| Crystal | Case | Theory | Remark | Result |
|---|---|---|---|---|
| Mn segregated to the coincidence interface between Ru(0001) and O-terminated alpha-quartz SiO2(0001) | one solute atom per 0.82 nm², with SiO2 strained -0.9% and -0.9% to fit a 13:4 surface-cell match at 13.9° rotation | RPBE | the same calculation in r2SCAN missed its lab check; an idealized interface, with no sites tried inside the SiO2; the fracture surfaces are metastable; the bare oxygen-rich face may have a lower form | Δ(2γ_int) per solute atom in the Rice-Wang model, solute on the Ru fracture surface (negative = embrittling) 0.46 eV |
| free pair of neutral carbon and molybdenum atoms | lowest potential curve found, separated-atom asymptote set to zero | scalar-relativistic PBE0 | not checked against measurements | interatomic potential at 0.4 Å 1001.5 eV; interatomic potential at 0.45 Å 723.9 eV; interatomic potential at 0.5 Å 536.6 eV; interatomic potential at 0.6 Å 308.9 eV; interatomic potential at 0.7 Å 179.9 eV; interatomic potential at 0.8 Å 104.0 eV |
| Si-I | nearest-neighbor B(Si)–Al(Si) pair, charge -1, C3v symmetry, local vibrational mode: the only one, 2-fold degenerate | r2SCAN | a nearby empty level may soften the modes too much | mode frequency (harmonic) 643 cm-1; harmonic frequency calculated in the 64-atom host supercell with one k-point 627 cm-1; harmonic LVM frequency for ¹⁰B instead of ¹¹B at the defect B site 668 cm-1 |
| adsorbate-free Cu(111) | Si atom (in ClH2Si; bonded to 2 H and Cl, and to 3 Cu of the surface) of the adsorbed product of the step SiH2Cl2 → SiH2Cl* + Cl*, surface concentration Γ = 1.14 nm⁻² | r2SCAN ΔSCF on r2SCAN+rVV10 geometries | not checked against measurements; the product may have lower forms | vacuum-referenced Si 2p3/2 binding-energy shift (work function of the adsorbate-free surface added) vs. gas-phase SiH2Cl2 (Si bonded to 2 H and 2 Cl) -3.74 eV; silicon 2p3/2 binding-energy shift due to initial-state effects, relative to Si bonded to 2 H and 2 Cl in an isolated SiH2Cl2 molecule, aligned to vacuum by adding the adsorbate-free slab's work function -0.40 eV; final-state (screening) part of the Si 2p3/2 shift (relative to Si bonded to 2 H and 2 Cl in gaseous SiH2Cl2, after adding the adsorbate-free surface's work function) -3.34 eV |
| In-Ga-Zn oxide (amorphous, 5:1:3 metal atomic ratio) | O atom (bonded to 2 In and 2 Zn; to 2 In and 3 Zn without the defect; 3.06 Å from the defect) at interstitial H (charge -1; as a hydroxyl; nearest metals Zn at 2.6 Å, In at 2.6 Å, Zn at 3.0 Å, In at 3.0 Å and In at 3.2 Å) | r2SCAN | such values missed their lab check; a learned potential made the glass; it may ionize in a larger cell; metals trap two of the electrons, and in HSE06 such forms are almost never as stable as charge +1; includes a lasting rearrangement of the glass | ¹⁷O C_Q -1.73 MHz; quadrupolar asymmetry parameter η_Q 0.37 |
| amorphous HfO2 with 6.7×10¹⁴ OH/cm² | reaction [C4H9S]* + Hf(MeCp)2Me(OMe) → Me* + [C4H9S]Hf(MeCp)2(OMe) (Hf(MeCp)2Me(OMe) = methoxo(methyl)bis(methylcyclopentadienyl)hafnium) at a full inhibitor layer of butanethiol (bound by BuSH + OH* → C4H9S* + H2O; 3.3 per nm²), less one molecule per cell,, surface cell area 1.19 nm², p = 10 Pa | transition-state theory on ωB97M-V//r2SCAN+rVV10 | not checked against measurements; one patch of a glass that a learned potential made; with estimated vibrations | log₁₀ of the net reaction rate per surface site (s⁻¹) at 150 °C, side reactions ignored -15.1; log₁₀ of the net reaction rate per surface site (s⁻¹) at 250 °C, side reactions ignored -11.4; log₁₀ of the net reaction rate per surface site (s⁻¹) at 350 °C, side reactions ignored -9.0 |
| stack of fcc copper (111) topped by C40-phase TaSi2 (0001) | bottom-up sequence, lattice matching 13:4 (surface cells), largest strain 2.4%, in-plane rotation of close-packed rows 14° per successive crystal | PBEsol + Landauer transport | the same calculation in r2SCAN missed its lab check on sharp joins of pure metals; an idealized interface | RA product 3.18 fΩ m²; ⟨R⟩ for electrons impinging from the bottom Cu lead 81.8 %; mean electron reflection probability, upper TaSi2 side 47.0 %; Landauer conductance per unit area 0.2023 ×10¹⁵ S/m² |
| N at the symmetric tilt GB in hcp Ru with boundary plane (11-24) and tilt axis [1-100] | solute in interstitial positions, 1.55 per nm² of boundary area | r2SCAN | - | nearest-neighbour N–Ru spacing (minimum) 1.90 Å; q_Bader(N solute) -1.02 e; solute-induced expansion normal to the boundary (relative to the clean boundary) 0.07 Å |
| amorphous In-Ga-Zn oxide (In:Ga:Zn = 2:1:2) | O atom (bonded to 1 In, 1 Ga and 2 Zn; 3.67 Å from the defect) at interstitial H (charge +1; as a hydroxyl; nearest metals Zn at 2.4 Å, Zn at 2.5 Å, In at 2.8 Å, Ga at 3.0 Å and In at 3.1 Å) | r2SCAN | not checked against measurements; a learned potential made the glass; without the cell's charged background, about 0.2 eV higher per unit of positive charge; with the core hole its sign may differ | initial-state O 1s core-level binding energy shift relative to the O average in the defect-free film 0.06 eV; O 1s BE shift (initial state only, same atom, defective minus pristine) 0.03 eV |
| SiMe3(OMe) adsorbed on bare α-MoO3(010) | associative (non-dissociative) adsorption at 0.77 nm⁻² | HSE06-D3//r2SCAN+rVV10 | not checked against measurements; at best metastable, as a reacted form is lower in r2SCAN+rVV10 | adsorption energy, defined as E(adsorbate/surface) − E(surface) − E(free adsorbate) -0.41 eV |
| polar Pca2₁ phase of ZrO2 with 6.25 cat.% Ga and compensating vacancies on 1.56% of O sites | one Zr30Ga2O63 quasi-random supercell as a single-domain (111) film, equibiaxial strain of +1%, Voigt axes set with 1 on the long axis and 3 on the polarization vector counted from the fluorite structure | r2SCAN | not checked against measurements | C11 274 GPa; C22 362 GPa; C33 378 GPa; C23 123 GPa; C13 82 GPa; C12 101 GPa |
| Σ5 (001) twist grain boundary in fcc Ir | - | LAK + Landauer transport | the same calculation in r2SCAN missed its lab check | RA product 0.624 fΩ m²; ⟨R⟩, average electron reflection probability 55.4 %; Landauer conductance per unit area 0.8883 ×10¹⁵ S/m² |